Simulation summary

Q: What does r2SCAN give for GaAl2N3 (Cm, No. 8)?
A: The ε_∞ (r2SCAN) is 4.57.

Task: estimate the r2SCAN result for Mg3Ti2O7 (Cmc21).
Answer: ε_∞ (r2SCAN) 4.68

Q: What does r2SCAN give for Zr3SnO8 (P-43m, No. 215)?
A: The ε_∞ (r2SCAN) is 5.00.

Task: estimate the r2SCAN result for Sc3GaO6 (R-3, No. 148).
Answer: ε_∞ (r2SCAN) 4.18